- Hf2Mo3 (space group R-3m, rhombohedral): DFT-PBEsol formation energy per atom -0.08 eV atom⁻¹
- CsHP2MoO9 (space group P21/c, monoclinic): DD-r2SCANH+SOC theoretical min. direct gap 6.938 eV